First-principles data

Q: What does harmonic transition-state theory on rev-vdW-DF2 give for the reaction Ru(hfac)2(CO)2* → Ru(hfac)(CO)2* + hfac* on Ru(0001) precovered with 5.0 H per nm² (1.59 nm² cell, hfac: hexafluoroacetylacetonate) (remark: this method missed its lab check on clean surfaces' barriers; the search may have missed a lower arrangement of the layer; any barrier to entering the layer is left out; DFT didn't follow the whole path; may be too fast, as any rise to the separated fragments isn't counted)?
A: The base-10 logarithm of the reaction probability per incident gas molecule at 300 °C, if not blocked by the layer is 0.0.

Q: What does harmonic transition-state theory on rev-vdW-DF2 give for the reaction CH3CH2OH* → CH3CH2O* + H* on Rh(111) precovered with 2.5 Me-amd per nm² (1.57 nm² cell, Me-amd: N,N'-dimethylacetamidinate) (remark: this method missed its lab check on clean surfaces' barriers; any barrier to entering the layer is left out)?
A: The base-10 logarithm of the reaction probability per incident gas molecule at 300 °C, if not blocked by the layer is -2.0.

Q: What does harmonic transition-state theory on r²SCAN+rVV10//rev-vdW-DF2 give for the loss of one H atom from adsorbed CH3CH(CH3)OH to the Ir(111) surface, leaving CH3C(CH3)OH* and H*, at a CO precoverage of 7.8 per nm² (cell cross-section 1.03 nm^2) (remark: the same calculation in rev-vdW-DF2 missed its lab check on clean surfaces' barriers; the barrier may be too high, as the path starts above the reactants' lowest state; the layer rearranges into a higher form than its reference, and a lower one may exist; the barrier may be too low, as DFT didn't follow the whole path; any barrier to entering the layer is left out; may be too fast, as any rise to the separated fragments isn't counted)?
A: The base-10 logarithm of the reaction probability per incident gas molecule at 300 °C, if not blocked by the layer is -3.4.

Task: estimate the harmonic transition-state theory on rev-vdW-DF2 result for the reaction CH3CH2OH* → CH3CHOH* + H* on Mo(110) precovered with 1.1 PhMe per nm² (1.75 nm² cell) (remark: this method missed its lab check on clean surfaces' barriers; any barrier to entering the layer is left out).
Answer: base-10 logarithm of the reaction probability per incident gas molecule at 300 °C, if not blocked by the layer -1.9

Q: What does harmonic transition-state theory on optB88-vdW//rev-vdW-DF2 give for the reaction Al(CH3)2Cl* → Al(CH3)2* + Cl* on Al/Ir-terminated IrAl(110) precovered with 2.9 PF3 per nm² (1.02 nm² cell) (remark: the same calculation in rev-vdW-DF2 missed its lab check on clean surfaces' barriers; no saddle was found on the path; may be too fast, as any rise to the separated fragments isn't counted)?
A: The base-10 logarithm of the reaction probability per incident gas molecule at 300 °C, if not blocked by the layer is 0.0.

Task: estimate the harmonic transition-state theory on rev-vdW-DF2 result for WO2Cl2(a) → WO2Cl(a) + Cl(a) on Si-terminated t-WSi2(112) predosed to a coverage of 5.6 I atoms/nm² (cell cross-section 1.24 nm^2) (remark: this method missed its lab check on clean surfaces' barriers; the saddle has no imaginary mode on a rigid slab; the surface itself rearranges; counts from the reactant's rearranged layer; the top may be too high, as its layer is in a higher form than the reactant's; may include a further rebuilding of the surface; may be too fast, as any rise to the separated fragments isn't counted).
Answer: base-10 logarithm of the reaction probability per incident gas molecule at 300 °C, if not blocked by the layer -0.9

Task: estimate the harmonic transition-state theory on r²SCAN+rVV10//rev-vdW-DF2 result for the reaction Cu(P(CH3)3)(acac)* → Cu(acac)* + P(CH3)3* on Al-terminated θ-CuAl2(001) precovered with 5.5 C2H5 per nm² (1.83 nm² cell, acac: acetylacetonate) (remark: the same calculation in rev-vdW-DF2 missed its lab check on clean surfaces' barriers; the surface itself rearranges; the layer rearranges into a higher form than its reference, and a lower one may exist; a lower path, on which other bonds change too, may exist; any barrier to entering the layer is left out; may be too fast, as any rise to the separated fragments isn't counted).
Answer: base-10 logarithm of the reaction probability per incident gas molecule at 300 °C, if not blocked by the layer -3.7

Q: What does harmonic transition-state theory on r²SCAN+rVV10//rev-vdW-DF2 give for the reaction CoH(PF3)4* → CoH(PF3)3* + PF3* on Co/Si-terminated CoSi(100) precovered with 5.1 CH3 per nm² (1.56 nm² cell) (remark: the same calculation in rev-vdW-DF2 missed its lab check on clean surfaces' barriers; only an estimate, as no saddle converged; the slab's lower magnetic state isn't used; may be too fast, as any rise to the separated fragments isn't counted)?
A: The base-10 logarithm of the reaction probability per incident gas molecule at 300 °C, if not blocked by the layer is -15.7.

Q: What does harmonic transition-state theory on r²SCAN+rVV10//rev-vdW-DF2 give for the reaction Si2H6* → 2 SiH3* on Si-terminated IrSi(011) (axes b < a < c) precovered with 2.5 CH2CHCH2 per nm² (cell cross-section 1.57 nm^2) (remark: the same calculation in rev-vdW-DF2 missed its lab check on clean surfaces' barriers; the path may rise further; any barrier to entering the layer is left out; only an estimate, as no saddle converged)?
A: The base-10 logarithm of the reaction probability per incident gas molecule at 300 °C, if not blocked by the layer is -2.9.

Task: estimate the harmonic transition-state theory on optB88-vdW//rev-vdW-DF2 result for the reaction Ti(CH3)2Cp2* → Ti(CH3)2(Cp)* + (Cp)* on Si-terminated C54-TiSi2(111) precovered with 8.8 Cl per nm² (cell cross-section 1.82 nm^2) (remark: the same calculation in rev-vdW-DF2 missed its lab check on clean surfaces' barriers; the barrier may be far too high, as the path may not begin at the reactant's lowest pose; the surface itself rearranges; counts from the reactant's rearranged layer; the top may be too high, as its layer is in a higher form than the reactant's; may include a further rebuilding of the surface; a lower path may have been missed; only an estimate, as no saddle converged; may be too fast, as any rise to the separated fragments isn't counted).
Answer: base-10 logarithm of the reaction probability per incident gas molecule at 300 °C, if not blocked by the layer -15.4